Computed values

With HISS, we obtain for Mg-site Na (Na(Mg)) in MgVO3 (Cmcm, orthorhombic) (1 in 6) a total magnetic moment per cell of 5 μB and a largest local magnetic moment (spin contribution) of 0.802 μB.
With r2SCAN meta-GGA, we obtain for Zr-site Ru (Ru(Zr)) in monoclinic ZrO2 (P21/c, monoclinic) (1 in 8) a total magnetic moment per cell of 2 μB and a largest local magnetic moment (spin contribution) of 1.249 μB.
With r2SCAN+rVV10, we obtain for a neutral Li vacancy (Vac(Li)) in LiVN2 (I-42d, tetragonal) (40-atom cell) a total magnetic moment per cell of 1 μB and a largest local magnetic moment (spin contribution) of 0.094 μB.
With r2SCAN meta-GGA, we obtain for a neutral Ca vacancy (V(Ca)) in CaSc4NiO8 (R3m, rhombohedral) (56-atom cell) a total magnetic moment per cell of 6 μB and a largest local magnetic moment (spin contribution) of 1.651 μB.
With r2SCAN+D3(BJ)-ATM, we obtain for In substituting for Sr in SrZrO3 (Pnma) (1 in 8) a total magnetic moment per cell of 1 μB and a largest local magnetic moment (spin contribution) of 0.225 μB.
With DFT (PBEsol), we obtain for O-site H (H(O)) (2-fold site) in InSeO3F (P21/m, monoclinic) (1 in 12) a total magnetic moment per cell of 1 μB and a largest local magnetic moment (spin contribution) of 0.167 μB.
Calculations on a substitutional Re impurity (Re(Pd)) in Pd (Fm-3m, cubic) (12.5% Re) with LAK (remark: doubtful) yield a total magnetic moment per cell of 3.486 μB.
With DD-r2SCANH, we obtain for Sc-site Ti (Ti(Sc)) (site 1 of 2) in Sc2S3 (Fddd, orthorhombic) (1 in 16) a total magnetic moment per cell of 1 μB and a largest local magnetic moment (spin contribution) of 0.811 μB.
With DFT (PBEsol), we obtain for Al substituting for Sn in Cd3ZnSn2O8 (Imm2) (1 in 4) (remark: doubtful) a total magnetic moment per cell of 1 μB.
With HSE06 hybrid DFT, we obtain for Ga-site Cd (Cd(Ga)) (site 4 of 4) in Ga7N2P5 (I-4m2, tetragonal) (14.3% Cd) (remark: doubtful) a total magnetic moment per cell of 0.000 μB and a largest local magnetic moment (spin contribution) of 0.000 μB.
Calculations on Ni-site Rh (Rh(Ni)) in BaCo3NiO8 (R-3m, rhombohedral) (1 in 4) with vdW-DF-C09 yield a total magnetic moment per cell of 4.988 μB and a largest local magnetic moment (spin contribution) of 0.361 μB.
Calculations on Ba-site Y (Y(Ba)) in BaZrAs2O8 (C2/m, monoclinic) (1 in 4) with N12 (remark: doubtful) yield a total magnetic moment per cell of 0.233 μB and a largest local magnetic moment (spin contribution) of 0.029 μB.
With DFT (PBEsol), we obtain for a neutral F vacancy in NbGaF6 (R-3) (32-atom cell) a total magnetic moment per cell of 1 μB and a largest local magnetic moment (spin contribution) of 0.282 μB.
With r2SCAN meta-GGA, we obtain for a neutral Ga vacancy (V(Ga)) in Sc3GaO6 (Cmc21, orthorhombic) (40-atom cell) a total magnetic moment per cell of 3 μB and a largest local magnetic moment (spin contribution) of 0.739 μB.
Calculations on a neutral Na vacancy (V(Na)) in NaMg2AlS4 (I-42m, tetragonal) (64-atom cell) with DFT (PBEsol) yield a total magnetic moment per cell of 1 μB and a largest local magnetic moment (spin contribution) of 0.121 μB.
With TASK, we obtain for Ge-site Sb (Sb(Ge)) in Ca2GeO4 (Fddd, orthorhombic) (1 in 6) a total magnetic moment per cell of 1 μB and a largest local magnetic moment (spin contribution) of 0.181 μB.
Calculations on neutral interstitial O (O(i)) in BaEuFe2O5 (P4/mmm, tetragonal) (36-atom cell) with HISS (remark: not the ground state) yield a total magnetic moment per cell of 60 μB and a largest local magnetic moment (spin contribution) of 5.977 μB.
Calculations on Hf substituting for Ta (site 2 of 2) in SrTa4O11 (P6322) (1 in 8) with mBEEF yield a total magnetic moment per cell of 1.001 μB and a largest local magnetic moment (spin contribution) of 0.406 μB.
With DFT-LDA, we obtain for In-site Pb (Pb(In)) (next to 1 P and 3 S) in In5P3S3 (Pm, monoclinic) (1 in 15) (remark: doubtful: the moment doesn't fit the electron count, so bands are partly filled on this k-mesh) a total magnetic moment per cell of 0.544 μB and a largest local magnetic moment (spin contribution) of 0.128 μB.
Calculations on Ti-site vanadium in Sr3Ti2RhO9 (P-3m1, trigonal) (1 in 6) with HISS yield a total magnetic moment per cell of 2 μB and a largest local magnetic moment (spin contribution) of 0.420 μB.
Calculations on P substituting for C in KCN6O2 (P-1) (1 in 4) with r2SCAN meta-GGA yield a total magnetic moment per cell of 1 μB and a largest local magnetic moment (spin contribution) of 0.153 μB.
Calculations on Te-site Bi (Bi(Te)) (next to 4 Cd) in Cd4HgZnTe6 (R3, rhombohedral) (1 in 12) with DFT (PBEsol) (remark: doubtful) yield a total magnetic moment per cell of 0.483 μB and a largest local magnetic moment (spin contribution) of 0.097 μB.
With DFT-LDA, we obtain for I-site Te (Te(I)) in H4NI phase III (1 in 8) (remark: doubtful) a total magnetic moment per cell of 0.333 μB and a largest local magnetic moment (spin contribution) of 0.229 μB.
Calculations on a neutral F vacancy (V(F)) (site 1 of 6) in BaRh2F12 (P-1, triclinic) (30-atom cell) with rVV10 yield a total magnetic moment per cell of 7 μB and a largest local magnetic moment (spin contribution) of 0.970 μB.